DFT results

transition-state theory on rev-vdW-DF2//r²SCAN+rVV10 predicts that the reaction O-H* + MoO2Cl2 → O-MoOCl2(OH)* on GaN(0001), with OH on three in four of the top Ga atoms and H2O on the rest (1.05 nm² cell, gas at 10 Pa) (remark: this method missed its lab check on sticking probabilities; includes a rearrangement of the surface; other bonds change too; the polar slab has an unscreened field; the slab has a lower form; with estimated vibrations) has a log k (base 10, k in s⁻¹) for the surface reaction from the adsorbed state at 250 °C of 6.8. transition-state theory on r²SCAN+rVV10 gives the reaction Mo(cht)(CO)3 → Mo(cht)(CO)2* + CO* (Mo(cht)(CO)3 = tricarbonyl(cycloheptatriene)molybdenum) on pristine cubic TaN(100), distorted (1.54 nm² slab cell, gas phase at 10 Pa) (remark: this method missed its lab check on sticking probabilities; a structure isn't fully relaxed; its electronic state is in doubt; the adsorbed molecule has a nearly broken bond; the ideal slab's distortion is peculiar to this cell; the product can fall back, so it assumes a further step that takes 1 s; with estimated vibrations) a lg(r$_{net}$ / s⁻¹) per site, competing pathways excluded, T = 150 °C of -8.0, a lg(r$_{net}$ / s⁻¹) per site, competing pathways excluded, T = 250 °C of -6.5, a lg(r$_{net}$ / s⁻¹) per site, competing pathways excluded, T = 350 °C of -5.4 and a lg(r$_{net}$ / s⁻¹) per site, competing pathways excluded, T = 450 °C of -4.6. transition-state theory on optB88-vdW//r²SCAN+rVV10 gives the reaction Ru(tmm)(CO)3 → Ru(tmm)(CO)2* + CO* (Ru(tmm)(CO)3 = tricarbonyl(trimethylenemethane)ruthenium) at a full inhibitor layer of isopropanol (bound by iPrOH → C3H7O* + ½ H2; 3.4 per nm²), less one molecule per cell, on clean (111) facet of Cu (1.48 nm² slab cell, gas phase at 10 Pa) (remark: not checked against measurements; from a constrained structure, not a true saddle; the inhibitors move aside, over an unknown barrier; the top may be a constrained point on the way into the layer; with estimated vibrations) an Arrhenius E$_{a}$ of the reaction from the adsorbed state at 250 °C of 0.25 eV, a log k (base 10, k in s⁻¹) for the surface reaction from the adsorbed state at 250 °C of 10.2, a decadic logarithm of the reverse reaction rate constant, k in s⁻¹, at 250 °C of 4.7 and a log10 of the forward turnover frequency in s⁻¹ at 250 °C, neglecting the reverse reaction of -4.0. transition-state theory on optB88-vdW//r²SCAN+rVV10 gives the reaction Si-H* + MoOCl4 → Si-Cl* + MoHOCl3 on Si$_{0.5}$Ge$_{0.5}$(100)-2×1 surface with one hydrogen atom bonded to each end of every dimer (1.22 nm² slab cell, gas phase at 10 Pa) (remark: r2SCAN+rVV10 missed its lab check on sticking probabilities; a higher saddle may lie on the way; a lower path may exist; an electron probably moves on adsorption; one random arrangement of the alloy) a log k (base 10, k in s⁻¹) for the surface reaction from the adsorbed state at 250 °C of 3.0. rev-vdW-DF2//r²SCAN+rVV10 gives the reaction F* + Hf(NEtMe)4 → NEtMe* + HfF(NEtMe)3 (Hf(NEtMe)4 = tetrakis(ethylmethylamido)hafnium) on F-terminated amorphous HfO$_{2}$ (6.7 F nm⁻²) (A = 1.19 nm² per cell) (remark: not checked against measurements; one patch of a glass that a learned potential made; the slab has a lower form) an adsorbed-product state energy with respect to the isolated reactants of -1.91 eV, a ΔE, separated reactants → separated products of -0.29 eV and an energy of desorption of the volatile product of 1.61 eV. transition-state theory on r²SCAN+rVV10 gives bis(acetylacetonato)dioxomolybdenum adsorbed on a full inhibitor layer of acetic acid (bound by AcOH → C2H3O2* + ½ H2; 7.4 per nm²), less one molecule per cell, on bare W(110) (1.48 nm² cell, gas at 10 Pa) (remark: not checked against measurements; with estimated vibrations) a log₁₀ of the equilibrium fractional surface coverage of the undissociated molecule at 250 °C, reactions excluded of -8.0. transition-state theory on r²SCAN+rVV10 predicts that SiH2I2 adsorbed on a full inhibitor layer of (dimethylamino)trimethylsilane (bound by SiMe3(NMe2) + H* → SiC3H9* + C2H7N; 2.8 per nm²) on OH-terminated amorphous SiO$_{2}$ (4.1 OH nm⁻²) (1.45 nm² slab cell, gas phase at 10 Pa) (remark: not checked against measurements; one patch of a glass that a learned potential made; the slab has a lower form; with estimated vibrations) has a log₁₀ of the equilibrium fractional surface coverage of the undissociated molecule at 400 °C, reactions excluded of -10.7. transition-state theory on HSE06-D3(BJ)//r²SCAN+rVV10 gives the reaction O-H* + Ru(EtCp)2 → O-Ru(EtCp)* + EtCpH (Ru(EtCp)2 = bis(ethylcyclopentadienyl)ruthenium) at a full inhibitor layer of butanethiol (bound by BuSH + OH* → C4H9S* + H2O; 4.1 per nm²), less one molecule per cell, on a-MoO$_{3}$ with 4.1 OH/nm² (Mo native oxide model) (1.46 nm² slab cell, gas phase at 10 Pa) (remark: not checked against measurements; a spectator ligand has slipped on or left its metal; from a constrained structure, not a true saddle; one patch of a glass that a learned potential made; with estimated vibrations) an Arrhenius E$_{a}$ of the reaction from the adsorbed state at 250 °C of 2.18 eV, a log k (base 10, k in s⁻¹) for the surface reaction from the adsorbed state at 250 °C of -7.8 and a log10 of the fraction of impinging molecules that react at 250 °C of -19.1. transition-state theory on r²SCAN+rVV10 gives the reaction Ru(PhEt)(Et-chd) → Ru(PhEt)* + Et-chd* (Ru(PhEt)(Et-chd) = (1-ethyl-1,4-cyclohexadiene)(ethylbenzene)ruthenium) at a full inhibitor layer of trimethoxy(propyl)silane (bound by Si(nPr)(OMe)3 → SiC5H13O2* + CH3O*; 1.7 per nm²), less one molecule per cell, on clean TiN(100) (1.78 nm² slab cell, gas phase at 10 Pa) (remark: not checked against measurements; a by-product's leaving isn't counted; from a constrained structure, not a true saddle; the top may be a constrained point on the way into the layer; with estimated vibrations) a lg(r$_{net}$ / s⁻¹) per site, competing pathways excluded, T = 150 °C of -1.8, a lg(r$_{net}$ / s⁻¹) per site, competing pathways excluded, T = 250 °C of -1.7 and a lg(r$_{net}$ / s⁻¹) per site, competing pathways excluded, T = 350 °C of -1.6. optB88-vdW//r²SCAN+rVV10 predicts that the reaction Cl* + Hf(NEtMe)4 → NEtMe* + HfCl(NEtMe)3 (Hf(NEtMe)4 = tetrakis(ethylmethylamido)hafnium) on β-Si3N4(0001) with 6.0 Cl and 6.0 NH per nm² (1.50 nm² cell) (remark: not checked against measurements) has an adsorbed-product state energy with respect to the isolated reactants of -1.70 eV, a ΔE, separated reactants → separated products of -0.83 eV and an energy of desorption of the volatile product of 0.86 eV. optB88-vdW//r²SCAN+rVV10 gives the reaction O-H* + Ru(dmbd)(CO)3 → O-Ru(CO)3(dmbd·H)* (Ru(dmbd)(CO)3 = tricarbonyl(2,3-dimethylbutadiene)ruthenium) on 4H-SiC(0001), with one OH on each top Si atom (0.98 nm² cell) (remark: r2SCAN+rVV10 missed its lab check on barriers; on the hexagonally stacked one of this polytype's two terraces) a transition-state energy relative to the adsorbed state of 2.05 eV and an energy of the transition state with respect to the separated reactants of 1.30 eV. transition-state theory on rev-vdW-DF2//r²SCAN+rVV10 predicts that the reaction MoCl5 → MoCl4* + Cl* at a full inhibitor layer of 3-hexyne (bound by hexyne + H* → C6H11*; 2.8 per nm²), less one molecule per cell, on wurtzite CoO(0001) with 5.7 bridging OH per nm² (a model of cobalt's native oxide) (1.40 nm² cell, gas at 10 Pa) (remark: not checked against measurements; a surface atom is drawn up, over an unknown barrier; this method nearly closes the oxide's gap; with estimated vibrations) has a decadic logarithm of the reverse reaction rate constant, k in s⁻¹, at 400 °C of 9.3. optB88-vdW//r²SCAN+rVV10 predicts that the reaction Hf(MeCp)2Me2 → Hf(MeCp)2Me* + Me* (Hf(MeCp)2Me2 = dimethylbis(methylcyclopentadienyl)hafnium) on bare Ru(0001) (1.57 nm² cell) (remark: not checked against measurements; other bonds change too) has an energy of the adsorbed products relative to the separated reactants, with surface annealing of -3.43 eV. transition-state theory on r²SCAN+rVV10 predicts that H2O adsorbed on a full inhibitor layer of trimethoxy(propyl)silane (bound by Si(nPr)(OMe)3 → SiC5H13O2* + CH3O*; 1.3 per nm²) on clean TiSi$_{2}$(001) with the C54 structure (1.57 nm² slab cell, gas phase at 10 Pa) (remark: this method missed its lab check on layers' densities and losses; the slab has a lower form) has a log₁₀ of the equilibrium fractional surface coverage of the undissociated molecule at 250 °C, reactions excluded of -3.2. HSE06-D3(BJ)//r²SCAN+rVV10 predicts that the reaction HfCl4 → HfCl3* + Cl* at a full inhibitor layer of butanethiol (bound by BuSH + OH* → C4H9S* + H2O; 5.5 per nm²), less one molecule per cell, on wurtzite-phase ZnO(0001) hydroxylated to a coverage of 5.6 bridge-bonded OH per nm² (A = 1.44 nm² per cell) (remark: not checked against measurements; the polar slab has an unscreened field; the top may be a constrained point on the way into the layer; the top of the way in, as none of the reaction's own was located) has an energy of the transition state with respect to the separated reactants of 0.10 eV. transition-state theory on HSE06-D3(BJ)//r²SCAN+rVV10 predicts that the reaction [C6H5FN]* + MoCl5 → Cl* + [C6H5FN]MoCl4 at a full inhibitor layer of FC6H4NH2 (bound by FC6H4NH2 + OH* → C6H5NF* + H2O; 3.6 per nm²) on amorphous Al2O3 with 7.2 OH per nm² (1.11 nm² cell, gas at 10 Pa) (remark: not checked against measurements; from a constrained structure, not a true saddle; in the adsorbed product the ligand only bridges to the surface; one patch of a glass that a learned potential made; the adsorbed precursor is ionized, so this holds only at about one per cell; the constraint may raise the top; the slab has a lower form; with estimated vibrations) has a lg(r$_{net}$ / s⁻¹) per site, competing pathways excluded, T = 250 °C of -8.2, a lg(r$_{net}$ / s⁻¹) per site, competing pathways excluded, T = 400 °C of -6.8 and a lg(r$_{net}$ / s⁻¹) per site, competing pathways excluded, T = 550 °C of -6.0. r²SCAN+rVV10 predicts that the reaction RuCp2 → C10H9Ru* + H* (by C-H scission; RuCp2 = bis(cyclopentadienyl)ruthenium) on clean (0001) facet of Co (A = 0.84 nm² per cell) has a d$_{TS}$(C–H) of the bond cleaved in the reaction of 1.44 Å, a lower bound on the imaginary frequency of the transition state of 816 1/cm and a ZPE correction to the transition-state energy, relative to the separated reactants of -0.29 eV. transition-state theory on rev-vdW-DF2//r²SCAN+rVV10 gives the reaction Ru(EtCp)2 → C14H17Ru* + H* (by C-H scission; Ru(EtCp)2 = bis(ethylcyclopentadienyl)ruthenium) on bare NiAl(110) (0.92 nm² cell, gas at 10 Pa) (remark: this method missed its lab check on sticking probabilities; assumes that the H is carried off; crowded by its periodic images) a lg(r$_{net}$ / s⁻¹) per site, competing pathways excluded, T = 150 °C of 0.4, a lg(r$_{net}$ / s⁻¹) per site, competing pathways excluded, T = 250 °C of 0.3, a lg(r$_{net}$ / s⁻¹) per site, competing pathways excluded, T = 350 °C of 0.2 and a lg(r$_{net}$ / s⁻¹) per site, competing pathways excluded, T = 450 °C of 0.2. r²SCAN+rVV10 predicts that the reaction [C6H6N]* + Si(OH)(OtBu)3 → OH* + [C6H6N]Si(OtBu)3* (Si(OH)(OtBu)3 = tris(tert-butoxy)(hydroxy)silane) at a full inhibitor layer of aniline (bound by aniline → C6H6N* + ½ H2; 2.6 per nm²) on clean (110) facet of Mo (A = 1.54 nm² per cell) has a reacting Si···N separation at the transition state of 1.92 Å, a reacting Si···O separation at the transition state of 2.20 Å and a reacting O···Mo separation at the transition state of 2.29 Å. optB88-vdW//r²SCAN+rVV10 predicts that tetrakis(dimethylamido)hafnium adsorbed on clean RuO$_{2}$(110) (A = 1.18 nm² per cell) (remark: not checked against measurements; its electronic state is in doubt; r2SCAN+rVV10's magnetism here may be an artefact) has an adsorption energy for molecular (undissociated) adsorption, negative if favourable of -4.43 eV. optB88-vdW//r²SCAN+rVV10 predicts that the reaction Hf(NMe2)4 → C8H23HfN4* + H* (by C-H scission; Hf(NMe2)4 = tetrakis(dimethylamido)hafnium) at a full inhibitor layer of butanethiol (bound by BuSH → C4H9S* + ½ H2; 7.0 per nm²) on clean (111) facet of Rh (A = 0.99 nm² per cell) (remark: not checked against measurements; a surface atom is drawn up, over an unknown barrier; from a constrained structure, not a true saddle; its electronic state is in doubt; r2SCAN+rVV10's magnetism here may be an artefact) has an energy of the transition state with respect to the separated reactants of 6.75 eV, a transition-state energy relative to the adsorbed state of 7.49 eV and an increase in TS energy caused by the inhibitor, relative to the uninhibited surface, each at its best site of 9.55 eV.